We ran PBEsol on monoclinic Mg2CdZn3O6 [Cm] ((001) in-plane biaxial strain of -0.5%) and found that its calculated smallest direct gap is 0.863 eV.